{"compound": "gaseous FeF(CO)", "system": "name: carbonylfluoroiron", "method": "ωB97M-V without VV10//ωB97X-D3(BJ)", "remark": "not checked against measurements", "mean static electronic polarizability [Å³]": 7.25}
{"compound": "gaseous ZrCp(OH)3", "system": "name: (cyclopentadienyl)trihydroxozirconium", "method": "ωB97M-V without VV10//ωB97X-D3(BJ)", "remark": "not checked against measurements", "mean static electronic polarizability [Å³]": 15.2}
{"compound": "gaseous SiH2(NCO)", "system": "name: dihydrido(isocyanato)silicon", "method": "ωB97M-V without VV10//ωB97X-D3(BJ)", "remark": "not checked against measurements", "mean static electronic polarizability [Å³]": 8.04}
{"compound": "gaseous BaMe2", "system": "name: dimethylbarium", "method": "ωB97M-V without VV10//ωB97X-D3(BJ)", "remark": "not checked against measurements", "mean static electronic polarizability [Å³]": 12.1}
{"compound": "gaseous RhF2Cl", "system": "name: chlorodifluororhodium", "method": "ωB97M-V without VV10//ωB97X-D3(BJ)", "remark": "not checked against measurements", "mean static electronic polarizability [Å³]": 7.65}
{"compound": "gaseous PdCpF", "system": "name: (cyclopentadienyl)fluoropalladium", "method": "ωB97M-V without VV10//ωB97X-D3(BJ)", "remark": "not checked against measurements; a ground state's spin is unsure", "mean static electronic polarizability [Å³]": 12.6}
{"compound": "gaseous OsBr4", "system": "name: osmium tetrabromide", "method": "ωB97M-V without VV10//ωB97X-D3(BJ)", "remark": "not checked against measurements; a ground state's spin is unsure", "mean static electronic polarizability [Å³]": 20.7}
{"compound": "gaseous Mo(O)Et", "system": "name: ethyloxomolybdenum", "method": "ωB97M-V without VV10//ωB97X-D3(BJ)", "remark": "not checked against measurements", "mean static electronic polarizability [Å³]": 11.5}
{"compound": "gaseous Ru(CO)3(N2)", "system": "name: tricarbonyl(dinitrogen)ruthenium", "method": "ωB97M-V without VV10//ωB97X-D3(BJ)", "remark": "not checked against measurements", "mean static electronic polarizability [Å³]": 15.4}
{"compound": "gaseous IrCp(CO)(NMe3)", "system": "name: carbonyl(cyclopentadienyl)(trimethylamine)iridium", "method": "ωB97M-V without VV10//ωB97X-D3(BJ)", "remark": "not checked against measurements", "mean static electronic polarizability [Å³]": 22.3}
{"compound": "gaseous TeF6", "system": "name: tellurium hexafluoride", "method": "ωB97M-V without VV10//ωB97X-D3(BJ)", "remark": "not checked against measurements", "mean static electronic polarizability [Å³]": 5.91}
{"compound": "gaseous InCl3(PMe3)", "system": "name: trichloro(trimethylphosphine)indium", "method": "ωB97M-V without VV10//ωB97X-D3(BJ)", "remark": "not checked against measurements", "mean static electronic polarizability [Å³]": 21.0}